Simulation summary

clean TiN(100) surface, reaction Hf(OiPr)4 → C12H27HfO4* + H* (by C-H scission, with the H going to the surface's N; Hf(OiPr)4 = tetraisopropoxohafnium), 1.78 nm² cell; r²SCAN+rVV10; length of the new H-N bond in the product: 1.02 Å